GaAlP2 (space group R3m) was studied in RPA@r2SCAN, where its energy relative to the P-4m2 structure equals -2.87 meV/atom.
Within MS1, InAlSb2 (space group R3m) is found to have an energy relative to the P-4m2 structure of 4.18 meV/atom.
BeZnTe₂ (space group Pmc2₁) was studied in rev-vdW-DF2 (remark: doubtful: it includes the strain energy of another functional's geometry), where its energy relative to the P-4m2 structure equals -0.12 meV/atom.
chalcopyrite GaAlAs₂ was studied in mBEEF, where its energy relative to the P-4m2 structure equals 1.38 meV/atom.
Within hybrid DFT (HSE06), GaAlSb₂ (space group R3m) (remark: doubtful: it includes the strain energy of another functional's geometry) is found to have an energy relative to the P-4m2 structure of -1.08 meV/atom.
GaAlN₂ (space group P3m1) was studied in DFT (r2SCAN), where its energy relative to the P-4m2 structure equals -7.58 meV/atom.